First-principles data

Calculations on wurtzite AlN with Zn on 16.7% of the cation sites and Si on 16.7% of the cation sites ((0001) film at +1% biaxial strain, one quasi-random Al32Zn8Si8N48 cell) with DFT (r2SCAN) (remark: the same calculation in r2SCAN+rVV10 missed its lab check) yield an ε<sub>∞</sub>,⊥ of 4.48 and an ε<sub>zz</sub>^∞ (z ∥ c) of 4.63.

With DFT (PBEsol), we obtain for w-Al<sub>0.75</sub>Sc<sub>0.25</sub>N:Ga with Ga at 8.33% of cation sites ((0001) film, -1% biaxial strain, one Al<sub>32</sub>Sc<sub>12</sub>Ga<sub>4</sub>N<sub>48</sub> SQS) (remark: the same calculation in r2SCAN+rVV10 missed its lab check) an ε<sub>∞</sub>,⊥ of 5.28 and an ε<sub>zz</sub>^∞ (z ∥ c) of 5.54.

With DFT (r2SCAN), we obtain for w-AlN:Dy with Dy at 25% of cation sites (cell and ions relaxed to zero stress, single Al<sub>36</sub>Dy<sub>12</sub>N<sub>48</sub> SQS cell) (remark: the same calculation in r2SCAN+rVV10 missed its lab check) an ε<sub>∞</sub>,⊥ of 5.01 and an ε<sub>zz</sub>^∞ (z ∥ c) of 5.10.

With r2SCAN+rVV10, we obtain for w-AlN:B with B at 4.17% of cation sites ((0001) film, +3% biaxial strain, one Al<sub>46</sub>B<sub>2</sub>N<sub>48</sub> SQS) (remark: this method missed its lab check) an ε<sub>∞</sub>,⊥ of 4.33 and an ε<sub>zz</sub>^∞ (z ∥ c) of 4.45.